Mg adatom on Ru(0001) by DFT (PBEsol) (remark: the same calculation in r2SCAN+rVV10 missed its lab check on barriers) => Ed (hopping, easiest direction) 0.062 eV
isolated Mo adatom on Cu(100) with 25% Zn in the top layer by RPBE (remark: not checked against measurements; the added element's arrangement is assumed) => Ed (hopping, easiest direction) 0.495 eV, Ea for exchange with a surface atom 0.528 eV